Calculated properties

Lu3HgC (space group Pm-3m) by r2SCAN → modulus of elasticity in shear 62.4 GPa, Young modulus 153 GPa
RhS2 (space group Pa-3, #205) by PBE → net magnetization 0.00 μB/atom
Mn2SrBaO6 (space group Fm-3m, #225) by r2SCAN → ρ_calc 6.25 g/cm³, decomposition energy (negative if stable) 104 meV atom⁻¹, atomisation energy per atom 5.25 eV per atom
Bi2Th5S13 (space group P-3m1) by r2SCAN+rVV10 → cell volume per atom 29.0 Å3/atom
InYSe2 (space group R-3m, #166) by DD-r2SCANH with spin-orbit coupling → computed energy band gap 1.40 eV
Mn2CaO4 (space group I41/amd, #141) by a study of an altermagnet's splitting in HSE06 (with r2SCAN+U's k-mesh correction) → mean AM spin splitting at the HSE06 level 0.134 eV
K3SiTe3 (space group C2/m, #12) by HSE06 → computed energy band gap 2.60 eV
Hg5O4I2 (space group C2/m, #12) by HSE06 → computed Eg^dir 2.70 eV